DFT results

Task: estimate the r2SCAN meta-GGA result for orthorhombic RhNiAgIn3 [Amm2] (biaxial ε∥ = -1%, (001) plane).
Answer: cell volume per atom 17 Å^3/atom

Q: What does MACE-MPA-0 (machine-learned potential) give for trigonal MnCo3Ga2 [P-3m1]?
A: The cell volume per atom is 12 Å^3/atom.